First-principles data

As measured, PbTe (Fm-3m) has an electron affinity of 4.6 eV. When the rock salt PbTe(110) surface in Fm-3m, cubic (slab thickness = 13.7 Å) is calculated with DFT-PBEsol, the electron affinity is 4.1 eV.
When S at the N position in Sr2NI in R-3m, rhombohedral (site fraction 1/7) is calculated with DFT-PBEsol (remark: doubtful), the net spin moment of the cell is 0.379 μB and the largest spin moment on one atom is 0.010 μB.
As measured, Ta2O5 (phase not stated) has a band gap of 4.0 eV (approximate). We ran PBE0@PBE on Ta2O5 in Cmmm, orthorhombic and found that its theoretical widest gap near the Fermi level is 4.628 eV and its theoretical gap between filled and empty levels is 4.628 eV.
When a 2D slab of ordered Sn0.5Ge0.5Se2 in P2/m, monoclinic (2-layer) is calculated with DFT (LDA) (remark: doubtful), the density of states within about 0.2 eV of the Fermi level is 0.151 states/eV per atom.
When NiTeSe in P3m1 is calculated with DFT (LDA), the density of states within about 0.2 eV of the Fermi level is 0.474 states/eV per atom and the mean Fermi velocity is 5.544 10⁵ m/s.
When a neutral vacant Ga site (site 4 of 4) in ordered In0.2Ga0.8Sb in Cm, monoclinic (periodic cell with 30 atoms) is calculated with DFT-PBEsol, the mean outward shift of the defect site's first shell of neighbours is -0.491 Å and the largest shift of a host atom is 1.969 Å.
Experiment gives CdTe (zinc blende, F-43m) an electron affinity of 4.28 eV (300 K). When the (10-10) surface of wurtzite CdTe in P63mc (11.9 Å film) is calculated with DFT-PBEsol, the electron affinity is 4.0 eV.
We ran DFT-PBEsol on the ordered In0.6Ga0.4P0.8As0.2(010) surface in Imm2, orthorhombic (slab thickness = 8.1 Å) and found that its theoretical smallest direct gap is 1.060 eV.
We ran DFT-PBEsol on a 2D slab of MoSe2 and found that its ionization potential is 5.4 eV.
We ran DFT-PBE on a neutral vacant Ti site (6-fold site) in Ti3W3Al2C4 in P-3m1, trigonal (periodic cell with 48 atoms) and found that its mean outward shift of the defect site's first shell of neighbours is 0.019 Å and its largest shift of a host atom is 0.052 Å.
We ran DFT-PBE on HfZrVN3 in P3m1, trigonal (remark: doubtful; without LO-TO splitting) and found that its highest zone-center phonon is 549 cm-1.
We ran DFT-PBEsol on the NaAgO(110) surface in I4/mmm, tetragonal (slab thickness = 19.9 Å) and found that its theoretical smallest direct gap is 1.429 eV.